C2KO2 [C2/m] / DFT (LDA) / calculated bandgap: 2.59 eV
W5S6Se4 [Cm] / GFN1-xTB (tight binding) (remark: doubtful: it relaxed to a cell whose proportions differ from the given one's by over 8%) / calculated smallest direct gap: 1.973 eV